decomposition of surface-bound HCOOH to surface-bound COOH and H on Ru(0001) with 5.9 coadsorbed O atoms per nm², 1.02 nm² cell | harmonic transition-state theory on RPBE//rev-vdW-DF2 (remark: the barrier may be too high, as the path starts above the reactants' lowest state) | base-10 logarithm of the forward reaction rate constant in s⁻¹ at 200 °C 1.4 | base-10 logarithm of the forward reaction rate constant in s⁻¹ at 300 °C 3.3 | base-10 logarithm of the forward reaction rate constant in s⁻¹ at 400 °C 4.6 | log10 of the backward rate constant in site⁻¹ s⁻¹ at 300 °C and unit coverages 4.9